DFT results

SF6 on NH-terminated TiN(111), with 1 ML NH in the next-layer N sites (molecularly adsorbed at 1.08 per nm²) was studied in r2SCAN+rVV10 (remark: an idealized termination; at best metastable, as a reacted form is lower in r2SCAN+rVV10), where its net atoms-in-molecules (Bader) charge on the adsorbate equals -0.23 e and its ΔWF on adsorption equals 0.92 eV.
Within rev-vdW-DF2, Ti(CH3NCH2)(N(CH3)2)2Cp adsorbed on Al-terminated γ-TiAl(110) is found to have a net QTAIM charge on the adsorbate of -1.18 e, a work-function difference between the surface with and without the adsorbate, one adsorbate per 1.83 nm² of -0.91 eV and a top harmonic vibrational frequency of the adsorbed species of 3169 cm^-1.